First-principles data

PBEsol ΔSCF on r2SCAN+rVV10 geometries run on clean (100) surface of silicon with p(2×2) ordering of buckled dimers, Cl atom (bonded to Si of the surface; one of 2 alike) of reacted Cl2 (split into 2 × Cl (on Si)), surface coverage 0.85 nm⁻² (remark: not checked against measurements; other products may be lower) finished: core-level Cl 2p3/2 binding-energy shift (relative to Cl bonded to Cl in gaseous Cl2) = -3.99 eV
HSE06 ΔSCF on r2SCAN+rVV10 geometries run on AlN(10-10) (clean surface), Cl atom (in BCl2; bonded to B, and to Al of the surface) of reacted BCl3 (split into BCl2 (on Al and N) and Cl (on Al)), surface coverage 1.08 nm⁻² (remark: not checked against measurements; other products may be lower) finished: core-level Cl 2p3/2 binding-energy shift (relative to Cl bonded to B in gaseous BCl3) = -0.65 eV
HSE06 ΔSCF on r2SCAN+rVV10 geometries run on pristine monoclinic HfO₂(-111), Cl atom (bonded to Hf of the surface) of the adsorbed product of the step HfCl4 → HfCl3* + Cl*, surface coverage 0.76 nm⁻² (remark: not checked against measurements; the product may have lower forms) finished: core-level Cl 2p3/2 binding-energy shift (relative to Cl bonded to Hf in gaseous HfCl4) = -3.58 eV
PBEsol ΔSCF on r2SCAN+rVV10 geometries run on α-cristobalite SiO₂(101) with 4.9 Q³ silanols/nm², Cl atom (in C3H7Cl2Si; bonded to Si; accepting an H bond from O; one of 2 alike) of the adsorbed product of the step O-H* + Si(nPr)Cl3 → O-Si(nPr)Cl2* + HCl, surface coverage 0.61 nm⁻² (remark: not checked against measurements; the product may have lower forms) finished: core-level Cl 2p3/2 binding-energy shift (relative to Cl bonded to Si in gaseous Si(nPr)Cl3) = -0.40 eV
PBEsol ΔSCF on r2SCAN+rVV10 geometries run on β-Si₃N₄(0001) (6.0 NH₂/nm², 6.0 NH/nm²), Cl atom (no bond to the surface; accepting 5 H bonds from N) of reacted HCl (split into Cl (with no bond to the surface) and H (on N)), surface coverage 0.67 nm⁻² (remark: not checked against measurements; other products may be lower) finished: core-level Cl 2p3/2 binding-energy shift (relative to Cl bonded to H in gaseous HCl) = -5.91 eV
RPBE ΔSCF on r2SCAN+rVV10 geometries run on Mo(110)-(2×1) with 0.5 ML of O in threefold hollow sites, Cl atom (bonded to 3 Mo of the surface) of reacted TaCl5 (split into Cl4Ta (on Mo and O) and Cl (on Mo)), surface coverage 0.89 nm⁻² (remark: not checked against measurements; other products may be lower) finished: core-level Cl 2p3/2 binding-energy shift (relative to Cl bonded to Ta in gaseous TaCl5, the mean over its unlike such atoms, after adding the adsorbate-free surface's work function) = -2.01 eV
PBEsol ΔSCF on r2SCAN+rVV10 geometries run on TiN(100) (clean surface), Cl atom (bonded to Si, and to Ti of the surface; one of 4 alike) of intact adsorbed SiCl4, surface coverage 0.86 nm⁻² (remark: not checked against measurements; at best metastable, as a reacted form is lower) finished: core-level Cl 2p3/2 binding-energy shift (relative to Cl bonded to Si in gaseous SiCl4, after adding the adsorbate-free surface's work function) = -4.24 eV
RPBE ΔSCF on r2SCAN+rVV10 geometries run on RuAl(110) (clean surface), Cl atom (in AlCl2; bonded to Al, and to Ru of the surface) of reacted AlCl3 (split into AlCl2 (on Ru) and Cl (on Al and Ru)), surface coverage 1.00 nm⁻² (remark: not checked against measurements; other products may be lower) finished: core-level Cl 2p3/2 binding-energy shift (relative to Cl bonded to Al in gaseous AlCl3, after adding the adsorbate-free surface's work function) = -3.04 eV